Calculated properties

When the zirconium titanium sulfide Zr5Ti9S28 [P2/m] is calculated with r2SCAN+rVV10, the static dielectric constant κ is 68.
We ran r2SCAN+rVV10 on BrMoTe4 [P-1] and found that its static dielectric constant κ is 19.
When BeThB2O6 [Pca21] is calculated with r2SCAN meta-GGA, the static dielectric constant κ is 24.
We ran r2SCAN+rVV10 on the sodium sulfide Na2S [P6_3mc] and found that its static dielectric constant κ is 9. When Na2S (Fm-3m) is measured, the static permittivity is 5.